Calculated properties

Crystal, Symmetry, Case, Theory, Remark, Result, experiment
(001)-oriented tetragonal ErVO4 surface, I4_1/a, 8.3 Å film, DFT (PBEsol), "doubtful: the run may have ended in a false, metastable or unconverged electronic or spin state", work function Φ 6.56 eV, -
Ba2TmNbO6, Fm-3m, "Cs substituting for Ba, 1 in 8", DFT (r2SCAN), -, spin polarization near E_F -99.86 %; total magnetic moment per cell 9 μB; max. atomic spin moment m_s 2.102 μB, -
orthorhombic Ca6Pd5Ag, Cmmm, -, r2SCAN-L, -, mean density of states in a window of roughly ±0.4 eV centred on E_F 0.336 states/eV per atom, -
monoclinic FeZrBr6, C2/m, -, rVV10, -, lattice parameter along the a axis 6.603 Å; b-axis lattice constant 11.44 Å; lattice parameter c 6.233 Å, -
Ce2CuPtIn, Pmc21, -, PET-OMat-S (machine-learned potential), -, K_0 75 GPa, -
orthorhombic CaThBr6, Pmma, "2D form, 2 layers", PET-OMat-S+D3(BJ) (machine-learned potential), doubtful: a label or description may not fit the structure that was computed, cleavage energy E_cl 0.24 J/m2, -
Ba8Pd3P, R-3m, "neutral P-on-Pd antisite, 24-atom cell", r2SCAN+SOC, -, mean density of states in a window of roughly ±0.4 eV centred on E_F 0.738 states/eV per atom, -
(100)-oriented tetragonal Ta3Al2 surface, P4/mbm, 6.9 Å film, hybrid DFT (HSE06), -, work function Φ 4.32 eV, -
Pb5Sn3SeTe7, Cm, -, DFT (PBEsol), -, calculated largest gap near E_F 0.271 eV; calculated HOMO-LUMO energy gap ΔE_HL 0.271 eV, -
(010)-oriented monoclinic Cd2SeTe surface, Cm, 11.1 Å film, MS-B86bl, -, calculated band gap E_g 1.53 eV, -
tetragonal In2PSb, I-42d, -, DFT (PBEsol), -, volume 29.6 Å^3/atom, -
3R graphite (C), -, "substitutional P atom, 1 in 50", DFT (r2SCAN), doubtful, total magnetic moment per cell 0.481 μB; max. atomic spin moment m_s 0.042 μB, -
(010)-oriented orthorhombic Sr3SSe2 surface, Immm, 9.2 Å film, v2-sregTM, -, calculated band gap E_g 2.49 eV, -
orthorhombic SnS, Pnma, "C replacing S, 1 in 16", MS2, -, calculated largest gap near E_F 0.724 eV; calculated HOMO-LUMO energy gap ΔE_HL 0.000 eV, "undoped SnS (herzenbergite, Pnma): band gap 1.1 eV (indirect)"
HfVS2Se2, Pm, -, rVV10, -, magnetic moment per atom 0.18 μB/atom, -
HfZr2NbN4, R-3m, -, DFT (PBEsol), -, elastic stiffness c33 449.1 GPa; elastic stiffness c44 213.9 GPa; Poisson's ratio (Voigt–Reuss–Hill average) 0.258; polycrystalline longitudinal elastic wave velocity v_l 7.382 km/s; polycrystalline shear wave velocity 4.217 km/s; θ_D from elastic constants 620.8 K, -
trigonal Cu2Al3, P-3m1, "Ga replacing Cu, 1 in 12", DFT (r2SCAN), -, lattice parameter along the a axis 4.107 Å; lattice parameter c 5.086 Å; average of the 11 shortest interatomic distances from the doping site 2.736 Å; change in cell volume per atom 2.119 %, -
(110)-oriented orthorhombic PtAl3 surface, Pnma, 7.6 Å film, hybrid DFT (HSE06), -, mean density of states in a window of roughly ±0.2 eV centred on E_F 0.286 states/eV per atom, -
RhPd4Ni4, -, "(100)-oriented slab, about 8 Å thick (on the ordered crystal's own axes), with Co for the outermost Ni", hybrid DFT (HSE06), -, calculated band gap E_g 0.00 eV, -
hexagonal HfCu2Al, P6_3/mmc, "Sn replacing Al, 1 in 8", DFT (LDA), doubtful: it includes the strain energy of another functional's geometry, substitutional energy 0.35 eV, -
kagome KV3Sb5, -, "As replacing Sb (3-fold site), 1 in 15", DFT (r2SCAN), -, substitutional energy -0.37 eV, -
(001)-oriented orthorhombic HfMoGe surface, Pnma, 12.4 Å film, hybrid DFT (HSE06), doubtful: it includes the strain energy of another functional's geometry, γ_surf 2.40 J/m2, -
orthorhombic ScFe5Ga7, Imm2, "neutral H interstitial defect, 26-atom cell", MGGAC, -, mean density of states in a window of roughly ±0.4 eV centred on E_F 0.400 states/eV per atom; spin polarization near E_F -23.16 %; total magnetic moment per cell 23.14 μB; max. atomic spin moment m_s 2.727 μB, -
monoclinic Cu2CdGeS3Se, Cm, -, PET-OMAD-S (machine-learned potential), -, G_H 25.92 GPa; E_VRH 69.53 GPa; Poisson's ratio (Voigt–Reuss–Hill average) 0.341; polycrystalline longitudinal elastic wave velocity v_l 4.622 km/s; polycrystalline shear wave velocity 2.269 km/s; θ_D from elastic constants 279.1 K, -